Computed values

formula; symmetry; system; functional; remark; result
aqueous conversion of [Mn(H2PO4)(H2O)5]⁺ (octahedral, sextet, ligand bound by 1 phosphoryl O, protonated at phosphoryl O ×2) to [Mn(H2PO4)(H2O)4]⁺ (trigonal bipyramidal, sextet, ligand bound by 1 phosphoryl O, protonated at phosphoryl O ×2); -; "balanced by liquid water; ligand, in any protonation state: phosphate"; r2SCAN-D4/SMD//B3LYP-D4 with no outer waters; not checked against measurements; standard Gibbs free energy change at 25 °C 18.7 kJ/mol
monoclinic hafnium dioxide; -; substitutional nitrogen on the oxygen site, at the O site with 3 Hf neighbors (average distance 2.08 Å), spin moment 1 μB in the +4 charge state and 0 μB in the +3 charge state, with the +3 charge state in a metastable structure; HISS; "it has rearranged away from the named sites; one charge is never the lowest (negative U); such values missed their lab check"; "vertical emission energy for radiative capture of an electron by the defect in charge state +4 2.46 eV; E_abs for electron photoemission to the conduction band from q = +3 (vertical) 6.28 eV"
amorphous WO3 with 4.1 OH per nm² (a model of tungsten's native oxide); -; "MoO2Cl2 adsorbed on a full inhibitor layer of (dimethylamino)trimethylsilane (bound by SiMe3(NMe2) + H* → SiC3H9* + C2H7N; 2.7 per nm²), 1.46 nm² cell, gas at 10 Pa"; transition-state theory on ωB97M-V//r2SCAN+rVV10; "not checked against measurements; one patch of a glass that a learned potential made; with estimated vibrations"; log10(equilibrium coverage) of the molecularly adsorbed species at 400 °C, as a fraction of sites and with reactions neglected -10.0
He–Te pair (neutral atoms, isolated); -; lowest-lying state found, measured from the free-atom dissociation limit; scalar-relativistic MP2; not checked against measurements; "interaction energy at a separation of 0.8 Å 57.48 eV; interaction energy at a separation of 0.9 Å 35.66 eV; interaction energy at a separation of 1 Å 22.23 eV; interaction energy at a separation of 1.1 Å 14.01 eV; interaction energy at a separation of 1.2 Å 8.999 eV; interaction energy at a separation of 1.3 Å 5.957 eV"
gas-phase proton-transfer reaction RuOF4 + N2H4 → RuO(NH2NH)F3 + HF; -; -; transition-state theory with Eckart tunneling on PBE0-D3(BJ)//ωB97X-D3(BJ); "the same calculation in ωB97M-V missed its lab check on rates; in ωB97M-V at 300 °C it's limited by collisions, so only an upper bound; overstated, as the saddle lies below the reactants"; "log₁₀ of the second-order rate constant (cm³ molecule⁻¹ s⁻¹) in the infinite-pressure limit at 100 °C -9.4; log₁₀ of the second-order rate constant (cm³ molecule⁻¹ s⁻¹) in the infinite-pressure limit at 200 °C -9.3; log₁₀ of the second-order rate constant (cm³ molecule⁻¹ s⁻¹) in the infinite-pressure limit at 300 °C -9.3; log₁₀ of the second-order rate constant (cm³ molecule⁻¹ s⁻¹) in the infinite-pressure limit at 400 °C -9.3"
breaking of the Si-O bond in a cluster model of SiO2, Si(OSiH3)3-OH, on reaction with NH3 in the aqueous phase; -; 3 extra explicit H2O, [etchant] = 1 M, associative pathway; LC-ωPBE-D3(BJ)/SMD//B3LYP-D4; this method missed its lab check; "complexation free energy at 25 °C (reactant complex minus separated reactants) 11.5 kJ/mol; ΔG of TS1 for Si-N bond formation at 25 °C with respect to the separate reactants 60.3 kJ/mol; Gibbs free energy of the first intermediate (adduct) relative to the separated reactants at 25 °C 45.0 kJ/mol; G_rel(TS2) at 25 °C (Si–O bond making, isolated reactants = 0) 82.6 kJ/mol; G_rel of intermediate 2 (adduct, 25 °C, reference: reactants at infinite separation) 75.8 kJ/mol; TS3 Gibbs energy vs. free reactants (3 H transfers, 25 °C) 96.6 kJ/mol"
bare C54-TiSi2(001); -; "surface Ti atom (bonded to 7 Si, and to O of the adsorbate; level with the adsorbate-free surface's top heavy atom) beside intact adsorbed acetone, coverage 0.64 per nm²"; r2SCAN ΔSCF on r2SCAN+rVV10 geometries; "its lab check passed, but had no case like this; the thin slab distorts; the surface is metastable, as it has a lower form; its calibration, in a metal, may not carry over"; Ti 2p3/2 core-level binding energy relative to EF (calibrated against one experimental peak) 453.93 eV
second intermediate in the aqueous cleavage of the Si-Si bond of Si(SiH3)(OH)F-SiH3 (a cluster model of silicon) by F⁻; -; "3 further explicit waters, etchant at 1 mol/L, associative path; at this point: with the bond broken and a new group on the center"; B3LYP-D4/C-PCM; -; Si–Si_LG distance (LG: leaving group) 4.364 Å
gaseous PtBr2; -; -; ωB97M-V//PBE0-D3(BJ); spin-orbit coupling is treated only roughly; spin multiplicity of the ground state 3
amorphous phase of In-Ga-Zn-O with 1:2:1 cation stoichiometry; -; O vacancy holding one H (charge +1); r2SCAN; "not checked against measurements; a learned potential made the glass; without the cell's charged background, about 0.2 eV higher per unit of positive charge; with the core hole its sign may differ; some sites include a lasting rearrangement of the glass"; "site-averaged initial-state chemical shift of the O 1s binding energy (mean for neighbouring O atoms up to 4 Å from the defect, relative to their own defect-free values, 12 defect sites) 0.08 eV; initial-state O 1s binding energy shift (averaged over O atoms within 4 Å of the defect, relative to the same atoms in the defect-free structure, minimum of 12 sites) -0.10 eV; initial-state ΔEB(O 1s) (mean for the defect's O neighbors within 4 Å, referenced to the same atoms in the defect-free cell, highest of 12 sites) 0.21 eV"
the aqueous cleavage of the Ge-Ge bond of Ge(GeH3)2(OH)-GeH3 (a cluster model of germanium) by HF; -; 3 further explicit waters, etchant at 1 mol/L, direct path with no adduct; LC-ωPBE-D3(BJ)/SMD//B3LYP-D4; this method missed its lab check; "complexation free energy at 25 °C (reactant complex minus separated reactants) 13.8 kJ/mol; Gibbs energy of the first transition state relative to the separated reactants (Ge-F forms, Ge-Ge breaks and 2 H transfers, 25 °C) 154.5 kJ/mol; Gibbs energy with respect to the infinitely separated reactants of the intermediate with the bond cleaved and a new group attached to the centre at 25 °C 149.1 kJ/mol; G(product complex) − G(separated reactants) at 25 °C 7.5 kJ/mol"
Li–Cu pair (neutral atoms, isolated); -; energies in the center-of-mass system, classical scattering by the repulsive branch of the lowest state identified; scalar-relativistic ωB97M-V; not checked against measurements; "diffusion cross-section Q⁽¹⁾ at E = 100 eV 1.48 Å²; diffusion cross-section Q⁽¹⁾ at E = 300 eV 0.756 Å²; diffusion cross-section Q⁽¹⁾ at E = 1000 eV 0.307 Å²; diffusion cross-section Q⁽¹⁾ at E = 3000 eV 0.119 Å²"
M-phase (P21/c) Hf0.5Zr0.5O2 (-101) film with 8 layers of metal ions and vacuum on both sides; -; layered Hf/Zr ordering, 3 adsorbed NH3 per face, 35 Å² surface cell; r2SCAN+rVV10; not checked against measurements; "average M–NH2 bond length for surface NH2 coordinated to 2 cations 2.31 Å; average Bader charge on surface NH2 groups coordinated to 2 metal atoms -0.64 e; average net Bader charge of surface NH3 not coordinated to any cation 0.01 e; avg. M–NH3 bond length (surface NH3, bound to 1 cation) 2.39 Å; average q_Bader of surface NH3 bound to 1 cation 0.06 e; average surface M–O_3c bond length 2.10 Å"
cobalt disilicide; #225; CaF2 prototype, uniform dilation under tensile load; r2SCAN; -; "relative volume change at 12% mean linear strain 40.5 %; relative volume change at 14% mean linear strain 48.2 %; relative volume change at 16% mean linear strain 56.1 %; relative volume change at 18% mean linear strain 64.3 %"
InF3(01-12); -; ligand transfer F* + Hacac → acac* + HF, which hands acac to a top In atom (originally bonded to 6 F), 1.17 nm² cell; RPBE//r2SCAN+rVV10; not checked against measurements; "adsorption energy before reaction (negative if bound) 0.34 eV; ΔE from separated reactants to adsorbed products, prior to desorption 0.50 eV; ΔE (separated reactants → separated products, most stable surface structure found) 0.37 eV"
diamond cubic Si; Fd-3m; B on Si's site next to a vacancy of Si, charge 0, spin 1/2, about Cs symmetry, nucleus: Si with 4 Si at 2.36 Å, 5.9 Å from the atom with the most spin, mean of 2 alike; r2SCAN on HSE06 geometries; -; N↑ − N↓ in the atom's Voronoi cell 0.017 electrons
bare InAs(110); -; reaction Mg (adatom) + In (top layer) → Mg (top layer) + In (adatom) (an adatom's exchange into the top layer), lateral cell area of 1.57 nm²; r2SCAN+rVV10; -; "ZPE correction to the barrier -0.01 eV; ZPE correction to the reaction energy 0.00 eV"
4H-silicon carbide; -; vacancy on the carbon sublattice, quasi-cubic C site, spin moment 0 μB in charge state +2 and 1 μB in charge state +1; HISS; such values missed their lab check; "reorganization energy in charge state +2, from the optimized geometry of charge state +1 0.70 eV; SHR in charge state +2, from the geometry of charge state +1 15; effective mode energy in charge state +2, one-dimensional +2/+1 configuration coordinate 43 meV; reorganization energy in charge state +1, from the optimized geometry of charge state +2 0.57 eV; SHR in charge state +1, from the geometry of charge state +2 13; effective mode energy in charge state +1, one-dimensional +2/+1 configuration coordinate 41 meV"
the gas-phase dissociative ionization e⁻ + PhPO3H2 → Ph + PO(OH)2⁺ + 2 e⁻; -; parent molecule: phenylphosphonic acid; ωB97M-V//ωB97X-D3(BJ); not checked against measurements; 0 K thermochemical threshold energy 12.41 eV
hydrogenated amorphous silicon carbon nitride (SiCN:H) with 39 at.% H (model composition Si36N22C28H54); -; one H2O molecule, bottleneck geometry for a single cell: centre to nearest atom of the empty glass 2 Å, shortest guest–glass separation H···H 1.92 Å; transition-state theory on r2SCAN+rVV10; "not checked against measurements; the glass is a bond-switching model; may hold only below about 10^3 Pa; for the intact gas, which may also react with the glass; uncertain by an order of magnitude or more; a real film may be far more permeable"; log10 of that cell's dilute-gas permeability in mol/(m s Pa) at 25 °C -12.5
Ti(HBr)NBr3 adsorbed on TiN(100) exposing both N and Ti atoms; -; -; rev-vdW-DF2; -; "nearest-neighbour Ti_ads–N_surf distance 2.06 Å; shortest Ti_ads–Ti_surf distance 2.78 Å; nearest-neighbour Br_ads–Ti_surf distance 2.64 Å; nearest-neighbour N_ads–Ti_surf distance 1.84 Å; d_max(Ti-Br) within the adsorbate 3.00 Å; adsorbate Br–H bond length 1.44 Å"
the gas-phase addition MoO2Br2 + N2H4 → MoO(NH2NH)(OH)Br2; -; -; ωB97X-D3(BJ); -; "activation entropy at 298 K and 1 bar relative to the separated reactants on the singlet surface -180.8 J/(mol K); change in zero-point energy on going from the free reactants to the singlet transition state -4.3 kJ/mol"
tetragonal SrTiO3(001) exposing a bare TiO2 surface plane; -; "etch step *Ti + *OH + HF(g) → *Ti-F + H2O(g) (HF turning OH into H2O, with its F going to Ti; once the site has reacted with 1 HF), A = 1.21 nm² per surface cell"; HSE06-D3(BJ)//r2SCAN+rVV10; "not checked against measurements; no saddle was found; the barrier from the intact adsorbed state is unknown"; overall energy barrier, desorption included (largest energy rise from any state to any later state) 0.58 eV
SiCl3CH3 on CsCl-type RuSi(110) terminated by both Ru and Si; -; -; rev-vdW-DF2; this method missed its lab check on binding energies; "harmonic ΔG_ads at 200 °C, 10 Pa 0.74 eV; harmonic ΔG_ads at 300 °C, 10 Pa 0.98 eV; harmonic ΔG_ads at 400 °C, 10 Pa 1.21 eV"
gaseous OsOF3⁻; -; singlet, anion of: trifluorooxoosmium; ωB97X-D3(BJ); -; largest F–Os–O bond angle 180 °
HfF4 (bulk); C2/c; etch reaction HfF4(s) + NH3(g) → HfF4(NH3)(g); rev-vdW-DF2//r2SCAN+rVV10; only r2SCAN+rVV10 has a lab check's verdict; overall energy of reaction per atom etched 0.99 eV
gas-phase dissociation Al(acac)3 → Al(acac)2 + acac; -; acac: acetylacetonato; r2SCAN-D4//ωB97X-D3(BJ); not checked against measurements; bond dissociation energy (BDE) at 0 K 4.27 eV
amorphous In-Ga-Zn oxide (In:Ga:Zn = 5:1:6); -; "O atom (bonded to 1 In, 1 Ga and 2 Zn; 3.38 Å from the defect) at an O vacancy (charge +2; the missing O was bonded to 2 In and 2 Zn; nearest metals Zn at 2.3 Å, In at 2.4 Å, Zn at 2.5 Å, In at 2.6 Å and Zn at 3.0 Å)"; r2SCAN; "not checked against measurements; a learned potential made the glass; without the cell's charged background, about 0.2 eV higher per unit of positive charge; with the core hole its sign may differ"; "initial-state chemical shift of the O 1s binding energy from its mean in the defect-free film 0.12 eV; defect-induced initial-state shift in the O 1s binding energy of the same atom 0.10 eV"
electron-induced cleavage of a free Ru(C4H6)(CO)3 molecule into neutral Ru(C4H6)(CO)2, the CO⁺ fragment ion and 2 outgoing electrons; -; ligand: butadiene; B2GP-PLYP-D3(BJ)//ωB97X-D3(BJ); not checked against measurements; 0 K thermochemical threshold energy 15.86 eV
coherently strained Zn on Al(111); -; coverage of 1 monolayer; r2SCAN+rVV10; -; "workfunction 4.40 eV; minimum interatomic distance between the first monolayer and substrate Al 2.77 Å; absolute Hirshfeld spin moment per atom of the top layer 0.00 μ_B"
reaction MoCp2* + O* → Mo(Cp)* + cyclo[CH(O)CHCHCHCH]* on Mo(321); -; -; r2SCAN+rVV10//rev-vdW-DF2; "the same calculation in rev-vdW-DF2 missed its lab check; the barrier may be far too high, as the path may not begin at the reactant's lowest pose; only an estimate, as no saddle converged"; ΔE‡ from the separately adsorbed reactants 3.11 eV
gas-phase DEA reaction HfH2F2 + e⁻ → HfH2F⁻ + F; -; -; B2GP-PLYP-D3(BJ)//ωB97X-D3(BJ); not checked against measurements; 0 K thermochemical threshold energy 6.64 eV